Calculated properties

cubic PtNiTa₆ [Pm3̄] by PET-OMat-S (machine-learned potential) -> lowest zone-centre optic mode frequency (negative when imaginary) 79.74 1/cm